First-principles data

- oxygen vacancy in amorphous In–Ga–O (In:Ga = 1:2), number of atoms: 180, sample index: 8: DFT-r2SCAN (remark: a learned potential made the glass; not checked against measurements; corrected for the glass's own relaxation; a lower path may be missing) long-range diffusion barrier relative to the most stable site, q = +2 1.92 eV
- the reaction Rh(MeCp)* + H* → Rh* + MeCpH* on Rh(211), MeCpH: 1-methylcyclopentadiene: harmonic transition-state theory on r²SCAN+rVV10//rev-vdW-DF2 (remark: the same calculation in rev-vdW-DF2 missed its lab check on barriers; the saddle is only one stage's, and another may be higher; the barrier may be too low, as DFT didn't follow the whole path; DFT didn't follow the whole path; the slab's lower magnetic state isn't used) base-10 logarithm of the per-site forward rate constant in s⁻¹ at 200 °C and unit coverages -5.0, base-10 logarithm of the per-site forward rate constant in s⁻¹ at 300 °C and unit coverages -2.0, base-10 logarithm of the per-site forward rate constant in s⁻¹ at 400 °C and unit coverages 0.1, 300 °C reverse rate constant per site at unit coverages, log10(k/s⁻¹) 3.4
- P42/nmc tetragonal Hf₀.₅Zr₀.₅O₂, La on 6.25% of cation sites, compensating O vacancies on 1.56% of O sites, on a (001) polar-phase template at -3% epitaxial strain, in its own energetically favored orientation, one Hf₁₅Zr₁₅La₂O₆₃ quasirandom configuration: r²SCAN+rVV10 (remark: not checked against measurements; the tetragonal cell is distorted, and is tetragonal only on average) smallest of the three pseudocubic lattice parameters 4.914 Å, intermediate pseudocubic lattice parameter 5.123 Å, longest edge of the pseudocubic cell 5.284 Å
- surface reaction CH₃NHCH_ads → CH₃NHC_ads + H_ads on single-crystal Cu(111): rev-vdW-DF2 transition-state C–H bond length for the bond being broken 1.58 Å, TS imaginary mode frequency with a frozen slab (absolute value) 844 cm-1, net charge on the adsorbate at the saddle point (Bader partitioning) -0.32 e, zero-point energy contribution to the forward activation barrier -0.17 eV
- monoclinic (P21/c) HfO2 with V on 3.12% of the cation sites and N on 1.56% of the anion sites, stress-free, one quasi-random Hf31VO63N cell: DFT-r2SCAN direction-averaged clamped-strain static permittivity 18.3, smallest principal component of the clamped static dielectric tensor 15.4, intermediate principal static dielectric constant at constant strain 19.2, maximum principal value of the clamped static dielectric tensor (constant strain) 20.2
- cyclo[CCHCHCHCHCH] adsorbed on Ni(111): rev-vdW-DF2 net atoms-in-molecules (AIM) charge of the adsorbate -0.51 e, work function change upon adsorption at one adsorbate per 0.85 nm² -0.96 eV, maximum harmonic vibrational wavenumber of the adsorbate 3064 cm-1
- C DB backed by three Si atoms near the interface of SiO₂ with the polar faces of 4H-SiC, interface model 4, 0.8 Å into the 4H-SiC from interface 2, the C face, (000-1), of 4H-SiC against SiO2, total charge 0, reaction: C• + H2 → C-H + H: DFT-HSE06 (remark: one path at one site in one model; this method missed its lab check) E_a (forward) 0.57 eV, activation energy for the reverse reaction, E_a,r 0.59 eV, energy of the final state relative to the initial state -0.02 eV
- HNEt2 adsorbed on Si(100)-(2×1), with one H on each dimer atom, coverage 0.85 per nm², intact: r²SCAN+rVV10 shortest nonbonded H···H distance between adsorbate and surface 2.20 Å
- bare (0001) surface of β-Si₃N₄, band of the rock of CH3 bonded to C (mixed with the rock of CH2 bonded to C and N; the 4th highest in wavenumber of 4 such; one mode per cell) at the reacting site after the step Hf(NEtMe)4 → Hf(NEtMe)3* + NEtMe*, cell area 1.5 nm²: DFT-PBEsol (remark: such values missed their lab check in r2SCAN+rVV10; the product may have lower forms) band position (harmonic approximation) 761 cm-1
- aqueous cleavage of the Si-Cl bond of Si(OSiH3)2(OH)-Cl (a cluster model of SiO2 with leftover Cl) by acid hydrolysis with H3O⁺, 3 additional explicit water molecules, 1 M etchant, associative mechanism: ωB97M-V/SMD//B3LYP-D4 (remark: this method missed its lab check; probably too high, as the hydronium must stay beside the bond) electronic energy ΔE of the prereaction complex referenced to the free reactants -31.7 kJ/mol, electronic energy of the first transition state (Si-O bond formation) relative to the separated reactants -11.0 kJ/mol, electronic energy ΔE of the addition intermediate referenced to the free reactants -21.3 kJ/mol, electronic energy ΔE_el of the second TS (H transfer with rupture of the Si–Cl bond) referenced to the infinitely separated reactants -7.9 kJ/mol, electronic energy ΔE of the product complex referenced to the free reactants -46.3 kJ/mol
- vapor-phase SiF₂ insertion into a bond of MoO₂F₂ producing MoO₂(SiF₃)F: ωB97X-D3(BJ) (remark: a species has a lower, rearranged form) r(Mo···F) in the product (cleaved bond) 3.45 Å, MBO of the broken Mo–F bond in the product 0.02, d(Mo–Si) of the new bond in the product 2.56 Å, BO_Mayer(Mo–Si) of the new bond in the product 0.91, d(Si–F) of the new bond in the product 1.58 Å, BO_Mayer(Si–F) of the new bond in the product 1.17
- CH₂CHCH₂* on Si-terminated PtSi(011) (setting with b < a < c): rev-vdW-DF2 net atoms-in-molecules (AIM) charge of the adsorbate -1.17 e, work function change upon adsorption at one adsorbate per 1.58 nm² -0.38 eV, maximum harmonic vibrational wavenumber of the adsorbate 3031 cm-1
- hydroxylated monoclinic ZrO₂(-111) with 4.5 bridging OH nm⁻², reaction Hf(NO3)4 → Hf(NO3)3* + NO3*, A = 1.33 nm², P = 10 Pa: transition-state theory on ωB97M-V//r²SCAN+rVV10 (remark: r2SCAN+rVV10 missed its lab check on sticking probabilities; a higher saddle may lie on the way; includes a rearrangement of the surface; the adsorbed molecule has a nearly broken bond; the product can fall back, so it assumes a further step that takes 1 s) log10(net TOF / s⁻¹) at 150 °C, without competing reactions -2.4, log10(net TOF / s⁻¹) at 250 °C, without competing reactions -1.8, log10(net TOF / s⁻¹) at 350 °C, without competing reactions -1.5, log10(net TOF / s⁻¹) at 450 °C, without competing reactions -1.2
- adsorbed layer of F atoms on Al/Co-terminated CoAl(110), surface cell area 0.91 nm²: rev-vdW-DF2 (remark: not checked against measurements; lies above a mixture of thinner and denser layers in rev-vdW-DF2) mean reaction energy per adsorbate for forming the adlayer from F₂(g), at 6.6 nm⁻² -3.70 eV
- amorphous In-Zn-O with In:Zn = 1:1, O atom (bonded to 2 In and 1 Zn; 2.86 Å from the defect) at an O vacancy (charge +2; the missing O was bonded to 4 In; nearest metals In at 2.1 Å, In at 2.3 Å, In at 2.6 Å, In at 2.7 Å and Zn at 3.0 Å): DFT-r2SCAN (remark: such values missed their lab check; a learned potential made the glass; includes a lasting rearrangement of the glass) ¹⁷O quadrupolar coupling constant C_Q 5.03 MHz, η_Q 0.16
- single-layer In₂S₃ with an α-In₂Se₃-type structure, at +4% biaxial strain, in a form with sixfold metals and the middle anion moved along a lattice vector, on the polar form's lattice: DFT (LDA) (remark: not checked against measurements) total-energy difference E − E(polar) 61.51 meV per 5-atom cell